We ran r2SCAN on SrGa2B2O7 [Cmcm] and found that its K0 is 92 GPa.
When Y6Ti17O43 [F-43m] is calculated with a learned potential, on slabs that it relaxed and DFT didn't, the area-weighted surface energy of the Wulff shape (MLIP-relaxed slabs, no DFT relaxation) is 0.98 J/m^2, the percentage area of the dominant form in the equilibrium habit, from slabs optimised with a machine-learned interatomic potential and not DFT is 91 %, the equilibrium morphology flatness from MLFF-optimised slabs without DFT re-optimisation is 1, the Wulff shape elongation (MLIP-relaxed slabs, no DFT relaxation) is 1 and the equilibrium morphology sphericity (slabs optimised by ML potential, not by DFT) is 0.92.
When Sr3Sc4O9 [R3] is calculated with r2SCAN, the shear modulus is 63 GPa and the Young's modulus is 163 GPa.
When CuZnS2 [I-42d] (slab: large) is calculated with RPBE, the E_ads of COOH (RPBE) is -0.56 eV.
We ran r2SCAN on LiTa3N4 [Pm-3m] and found that its cell volume per atom is 10.1 Å3/atom.
We ran r2SCAN on Al3NbN4 [P6_3/mmc] and found that its theoretical direct gap Eg^dir is 2.10 eV.
We ran HSE06 on YScO2(O2) [Cm] and found that its theoretical bandgap energy is 5.47 eV.
When Bi2O2(SO3) [P1] is calculated with r2SCAN, the cell volume per atom is 14.5 Å3/atom.